First-principles data

HSE06 on r2SCAN+rVV10 geometries run on sphalerite-structure GaN:(Li,Zr) with 4.17 at.% Li and 8.33 at.% Zr relative to all cations, stress-free, one quasi-random Ga42Zr4Li2N48 cell (remark: not checked against measurements) finished: ΔE_v relative to wurtzite (anion alignment) = 0.09 eV, ΔCBM vs. wurtzite, anion alignment = -0.24 eV
HSE06 ΔSCF on r2SCAN+rVV10 geometries run on hydroxylated (-111) face of monoclinic-phase ZrO2 bearing 4.5 bridging OH groups per square nanometer, N atom (in C7H12NOZr; bonded to 2 C and Zr, and to Zr of the surface) of the adsorbed product of the step O-Zr(C5H5)(NMe2)2* + H2O → O-Zr(C5H5)(NMe2)(OH)* + HNMe2 (earlier: ZrCp(NMe2)3 binds at O-H and loses NMe2 as HNMe2), coverage 0.75 per nm² (remark: its lab check passed, but had no case like this; the product may have lower forms) finished: binding energy E_b of the nitrogen 1s level with respect to the vacuum level of the surface without adsorbates (calibrated to one measured line) = 402.74 eV
r2SCAN+rVV10 run on clean surface of amorphous InGaZnO4, etch step *In + *OH + HF(g) → *In-F + H2O(g) (HF turning OH into H2O, with its F going to In; once the site has reacted with 1 HF), 1.16 nm² cell (remark: one patch of a glass that a learned potential made) finished: interatomic In-F distance in the activated complex (bond made by the reaction) = 2.18 Å, interatomic O-H distance in the activated complex (bond made by the reaction) = 1.28 Å, fluorine-hydrogen distance in the transition-state geometry, for the bond that breaks = 1.08 Å, oxygen-indium distance in the transition-state geometry, for the bond that breaks = 2.57 Å, oxygen-gallium distance in the transition-state geometry, for the bond that breaks = 1.88 Å, lower bound on ν‡, the imaginary frequency at the saddle point = 123 cm^-1
r2SCAN+rVV10 run on Mo4 adsorbed on NH2-terminated α-cristobalite SiO2(101) with 4.9 groups per nm², lowest flat-lying form (remark: may include a change of the surface itself; the surface is metastable, as it has a lower form) finished: shortest Mo-Mo internuclear distance in the cluster = 2.23 Å, shortest distance to a surface N atom = 2.29 Å, total Bader charge of the cluster = 0.11 e, m_s of the cluster (Hirshfeld, net) = 0.0 μ_B, adhesion energy relative to the free cluster frozen in its supported geometry (positive = bound) = 2.40 eV
harmonic transition-state theory on optB88-vdW//rev-vdW-DF2 run on reaction cyclo[CH(SiCl3)CHCHCHCH]* → cyclo[CH(SiCl2)CHCHCHCH]* + Cl* on Si-terminated C49-TiSi2(021) (axes a < c < b) (remark: the same calculation in rev-vdW-DF2 missed its lab check on barriers; DFT didn't follow the whole path) finished: log10 k_f(200 °C) in s⁻¹ = 2.7, log10 k_f(300 °C) in s⁻¹ = 4.1, log10 k_f(400 °C) in s⁻¹ = 5.1, common logarithm of the rate constant of the back reaction in s⁻¹ per site, at 300 °C and unit coverages = -2.1, log10 of the probability of reaction per surface impingement from the gas at 300 °C = -4.5
LC-ωPBE-D3(BJ)/SMD//B3LYP-D4 run on aqueous cleavage of the Si-As bond of Si(OH)3-AsH2 (a cluster model of arsenic-doped silicon) by HF, 3 further explicit waters, etchant at 1 mol/L, associative path (remark: this method missed its lab check; in ωB97M-V/SMD it lies below a neighboring minimum, so is no barrier from that side) finished: G_rel of the 3rd TS (2 H transfers, T = 25 °C, separated reactants as reference) = 36.7 kJ/mol
RPBE//rev-vdW-DF2 run on reaction Ru(dmbd)(CO)3* → Ru(CH3C(CH2)C(CH2)CH2)(CO)3* + H* on Ru/Si-terminated CsCl-type RuSi(110), dmbd: 2,3-dimethylbutadiene (remark: this method puts whole depositions too far uphill) finished: reaction energy at infinite separation of the adsorbed species = 0.27 eV
DFT-HSE06 run on zinc(II) selenide, silicon at the selenium position (remark: a further charge may be stable) finished: q_max (stable charge states) = 4 e, lowest stable charge state = -2 e
RPBE run on S segregated to the coincidence interface between Cu(111) and N-terminated wurtzite AlN(000-1), one solute atom per 0.72 nm², matched at 13:9 surface cells, rotated by 13.9°, AlN strained by -2.2% and -2.2% (remark: the same calculation in r2SCAN missed its lab check; an idealized interface, with no sites tried inside the AlN; the fracture surfaces are metastable; the conductor would break within itself first) finished: Rice-Wang ΔW_sep per solute, solute retained on the cleaved Cu surface (< 0 embrittling) = -1.26 eV
CCSD(T)//ωB97X-D3(BJ) run on gas-phase dissociation SH(OEt) → SH + OEt (remark: not checked against measurements; a structure keeps a stray imaginary mode) finished: 0 K bond dissociation energy = 2.55 eV
HSE06 on r2SCAN geometries run on a-InGaZnO (In:Ga:Zn = 1:1:4), O atom (bonded to 1 In and 3 Zn; 3.05 Å from the defect) at an O vacancy holding one H (charge -1; as H on metal; the missing O was bonded to 4 Zn; nearest metals Zn at 1.9 Å, Zn at 2.1 Å, Zn at 2.1 Å, Zn at 2.8 Å and Zn at 3.0 Å) (remark: such values missed their lab check; a learned potential made the glass; it may ionize in a larger cell; metals trap two of the electrons, and in HSE06 such forms are almost never as stable as charge +1; the sign means little, as η is near 1) finished: ¹⁷O C_Q = -3.79 MHz
DFT-HSE06 run on fluorite calcium fluoride, boron at the fluorine position (remark: a charge may not be stable) finished: ZPL (h⁺ capture at q = +1) = 6.44 eV, Franck–Condon relaxation energy on hole trapping by the +1 charge state = 3.27 eV, average phonon energy ⟨ħω⟩ for hole trapping at a defect of charge +1 = 53 meV, lower limit on the Huang–Rhys factor for hole capture by a center of charge +1 = 62.2, classical barrier height E_b for nonradiative h⁺ capture at q = +1 = 0.77 eV, photoluminescence peak energy for radiative recombination of a valence-band hole with the defect in charge state +1 = 3.17 eV
a collision-limit estimate on r2SCAN-D4//PBE0-D3(BJ) run on gas-phase reaction BiI → Bi + I (remark: not checked against measurements; spin-orbit coupling is treated only roughly) finished: log10 of the upper limit to the high-pressure-limit rate constant (s⁻¹) at 200 °C = -8.0, log10 of the upper limit to the high-pressure-limit rate constant (s⁻¹) at 300 °C = -4.1, log10 of the upper limit to the high-pressure-limit rate constant (s⁻¹) at 400 °C = -1.3
r2SCAN+rVV10//rev-vdW-DF2 run on reaction SiCl2OC(CH3)(CHC(CH3)(O))* → acac* + SiCl2* on Ni/Si-terminated NiSi(010) (axes b < a < c), acac: acetylacetonate (remark: the same calculation in rev-vdW-DF2 missed its lab check; the barrier may be too low, as DFT didn't follow the whole path) finished: activation energy from the adsorbed reactant = 0.37 eV
detailed balance with unit sticking on r2SCAN+rVV10//rev-vdW-DF2 run on SiClF3 adsorbed on Si-terminated TaSi2(10-12) (remark: the same calculation in rev-vdW-DF2 missed its lab check on binding energies) finished: log10 k_des (s⁻¹) at 200 °C = 12.9, log10 k_des (s⁻¹) at 300 °C = 13.3, log10 k_des (s⁻¹) at 400 °C = 13.5
transition-state theory on optB88-vdW//r2SCAN+rVV10 run on bare Cu(111), MoCl5 adsorbed on a full inhibitor layer of acetic acid (bound by AcOH → C2H3O2* + ½ H2; 6.7 per nm²), 1.48 nm² cell, gas at 10 Pa (remark: not checked against measurements; the adsorbed precursor is ionized, so this holds only at about one per cell; with estimated vibrations) finished: log10 of the equilibrium fractional coverage by the intact molecule at 400 °C, ignoring reactions = -5.0
HSE06 on r2SCAN geometries run on a-InGaZnO (In:Ga:Zn = 4:2:3), O atom (bonded to 2 In and 1 Ga; 2.46 Å from the defect) at an O vacancy (charge +2; the missing O was bonded to 1 In, 2 Ga and 1 Zn; nearest metals In at 2.2 Å, Ga at 2.2 Å, Ga at 2.4 Å, Zn at 3.1 Å and Ga at 3.2 Å) (remark: such values missed their lab check; a learned potential made the glass; the structure isn't a minimum in HSE06) finished: ¹⁷O C_Q = 5.95 MHz
r2SCAN ΔSCF on r2SCAN+rVV10 geometries run on OH-terminated m-HfO2(-111) (terminal OH: 2.3 nm⁻², bridging OH: 2.3 nm⁻²), O atom (in C9H21HfO3; bonded to C and Hf, and to Hf of the surface; one of 2 alike) of the adsorbed product of the step O-H* + Hf(OiPr)4 → O-Hf(OiPr)3* + iPrOH, coverage 0.76 per nm² (remark: its lab check passed, but had no case like this; the product may have lower forms) finished: binding energy E_b of the oxygen 1s level with respect to the vacuum level of the surface without adsorbates (calibrated to one measured line) = 536.61 eV, XPS chemical shift of O 1s from the substrate component = 1.40 eV, initial-state O 1s chemical shift referenced to the substrate signal = 0.81 eV, O 1s XPS shift due to final-state effects, measured from the substrate's own peak = 0.59 eV
DFT-r2SCAN run on wurtzite beryllia, sulfur at the oxygen position finished: nearest-neighbor S-Be distance (charge state +1) = 1.95 Å, S off-site displacement, q = +1 = 0.04 Å, nearest-neighbor S-Be distance (charge state -2) = 1.90 Å, S off-site displacement, q = -2 = 0.10 Å
DFT-HSE06 run on magnesia, oxygen–magnesium divacancy, in its lowest form at each charge (remark: the supercell may bias an open shell's anisotropy; not checked against measurements) finished: (0/-1) charge transition level above the VBM at -1.5% hydrostatic volume change = 3.791 eV, (0/-1) charge transition level above the VBM at +1.5% hydrostatic volume change = 3.810 eV, ε(0/-1) − E_VBM at -2% (001) biaxial strain, lowest-energy orientation = 3.758 eV, ε(0/-1) − E_VBM at +2% (001) biaxial strain, lowest-energy orientation = 3.839 eV, defect level E(0/-1) − E_v in the most stable orientation, uniaxially stressed along [110] to -1% strain = 3.772 eV, defect level E(0/-1) − E_v in the most stable orientation, uniaxially stressed along [110] to +1% strain = 3.773 eV
PBE0-D3(BJ)/SMD//B3LYP-D4 run on oxidative attack of H2O2 on the Si–Si bond of SiH2(OH)–SiH3 (a cluster representing silicon) in water, 3 further explicit waters, etchant at 1 mol/L, multistep oxidation (remark: this method missed its lab check) finished: Gibbs energy of activation at 25 °C taken as the largest increase from the reactants or any preceding minimum = 74.0 kJ/mol, log10 of the reaction rate per bond in 1/s from the Eyring equation at 25 °C with 1 M etchant = -0.2
DFT-r2SCAN run on amorphous ternary oxide containing gallium and zinc in a mole ratio of 5 to 1, O atom (bonded to 3 Ga; to 2 Ga without the defect; 2.62 Å from the defect) at an O vacancy holding one H (charge +1; as H on metal; the missing O was bonded to 3 Ga; nearest metals Ga at 1.8 Å, Ga at 2.0 Å, Ga at 2.0 Å, Zn at 3.2 Å and Ga at 3.4 Å) (remark: not checked against measurements; a learned potential made the glass; includes a lasting rearrangement of the glass; without the cell's charged background, about 0.2 eV higher per unit of positive charge; with the core hole its sign may differ) finished: O 1s binding energy shift in the initial-state approximation, relative to the O mean in the pristine film = 0.09 eV, initial-state O 1s core-level binding energy shift relative to the same atom in the defect-free structure = 1.17 eV
DFT-r2SCAN run on Pca2₁ Hf0.5Zr0.5O2 with 6.25% Ti on the cation sites, (111) film at +1% biaxial strain, one quasi-random Hf15Zr15Ti2O64 cell, uniform polarization reversal with the polar and spacer layers swapping roles (remark: not checked against measurements; another path to the same state is lower) finished: transition-state energy for polarization switching, relative to the initial polar state = 39.9 meV per formula unit
ωB97X-D3(BJ) run on gas-phase reaction Al(CH3CH(CH3)O)(CH3)2 + Si(NH2)(OSiH3)3 → Al(NHSi(OSiH3)3)(CH3CH(CH3)O)(CH3) + CH4, second reactant: a molecular model of an amino group on oxide; surface modeled: silicon oxynitride finished: first reactant's reacting Al–C bond length = 1.95 Å, Mayer bond order of the first reactant's reacting aluminum–carbon bond = 1.08, Hirshfeld charge of Al in the first reactant = 0.61 e, separation between the H and N atoms of the second reactant's reacting bond = 1.01 Å, H-N Mayer BO (reacting bond, reactant 2) = 0.93